DFT results

HSE06 on r2SCAN geometries predicts that interstitial titanium diffusion in trigonal niobium subnitride in No. 162 (remark: not checked against measurements) has a migration energy for three-dimensional diffusion of 0.83 eV. RPBE on r2SCAN geometries predicts that vacancy-mediated rhenium diffusion in hexagonal osmium in No. 194 (Os-site substitutional–vacancy pair, vacancy also on the Os site) (remark: not checked against measurements) has an activation energy for migration within the (001) plane of 3.01 eV, an Em (3D), upper bound of 3.15 eV, a highest saddle-point energy for solute jumps, relative to the most stable solute–vacancy pair of 2.92 eV and a solute–vacancy binding energy (positive = attractive) of -0.02 eV.